Computed values

gaseous ZnCl(NH2), name: amidochlorozinc by ωB97M-V//ωB97X-D3(BJ) => N 2p character of the vertically ionized orbital 91 %, root-mean-square radius of the orbital emptied on vertical ionisation 1.3 Å
gaseous Ge(NH2)3, name: triamidogermanium by ωB97M-V//ωB97X-D3(BJ) => N 2p character of the vertically ionized orbital 43 %, Ge 4p character of the vertically ionized orbital 30 %, Ge 4s character of the vertically ionized orbital 20 %, hole-orbital weight outside the occupied free-atom shells (vertical ionization) 4 %, root-mean-square radius of the orbital emptied on vertical ionisation 1.9 Å
gaseous SiMe3(NEtMe), name: (ethylmethylamino)trimethylsilane by ωB97M-V//ωB97X-D3(BJ) => N 2p character of the vertically ionized orbital 68 %, C 2p character of the vertically ionized orbital 15 %, H 1s character of the vertically ionized orbital 12 %, root-mean-square radius of the orbital emptied on vertical ionisation 1.7 Å
gaseous Zn(NEt2), name: (diethylamido)zinc by ωB97M-V//ωB97X-D3(BJ) => N 2p character of the vertically ionized orbital 76 %, H 1s character of the vertically ionized orbital 18 %, root-mean-square radius of the orbital emptied on vertical ionisation 1.5 Å
gaseous nacnac, name: the neutral radical of the N,N'-dimethyl-2,4-pentanediiminato ligand by ωB97M-V//ωB97X-D3(BJ) => N 2p character of the vertically ionized orbital 47 %, C 2p character of the vertically ionized orbital 46 %, H 1s character of the vertically ionized orbital 6 %, root-mean-square radius of the orbital emptied on vertical ionisation 2.1 Å
gaseous Cu(NH2), name: amidocopper by ωB97M-V//ωB97X-D3(BJ) => N 2p character of the vertically ionized orbital 72 %, Cu 3d character of the vertically ionized orbital 14 %, Cu 4s character of the vertically ionized orbital 8 %, root-mean-square radius of the orbital emptied on vertical ionisation 1.4 Å
gaseous Rh(iPr-amd)(CO)2, name: dicarbonyl(N,N'-diisopropylacetamidinato)rhodium by ωB97M-V//ωB97X-D3(BJ) => N 2p character of the vertically ionized orbital 73 %, Rh 4d character of the vertically ionized orbital 12 %, C 2p character of the vertically ionized orbital 8 %, root-mean-square radius of the orbital emptied on vertical ionisation 1.9 Å
gaseous InCl(NH2)2, name: diamidochloroindium by ωB97M-V//ωB97X-D3(BJ) => N 2p character of the vertically ionized orbital 96 %, root-mean-square radius of the orbital emptied on vertical ionisation 2.1 Å
gaseous SnH2(NH2)2, name: diamidodihydridotin by ωB97M-V//ωB97X-D3(BJ) => N 2p character of the vertically ionized orbital 98 %, root-mean-square radius of the orbital emptied on vertical ionisation 2.0 Å
gaseous Sc(NH2)3, name: triamidoscandium by ωB97M-V//ωB97X-D3(BJ) => N 2p character of the vertically ionized orbital 98 %, root-mean-square radius of the orbital emptied on vertical ionisation 2.2 Å
gaseous N2H, name: diazenyl radical by ωB97M-V//ωB97X-D3(BJ) => N 2p character of the vertically ionized orbital 82 %, H 1s character of the vertically ionized orbital 10 %, N 2s character of the vertically ionized orbital 6 %, root-mean-square radius of the orbital emptied on vertical ionisation 1.2 Å
gaseous SiF3(Me-amd), name: (N,N'-dimethylacetamidinato)trifluorosilane by ωB97M-V//ωB97X-D3(BJ) => N 2p character of the vertically ionized orbital 83 %, H 1s character of the vertically ionized orbital 11 %, root-mean-square radius of the orbital emptied on vertical ionisation 1.8 Å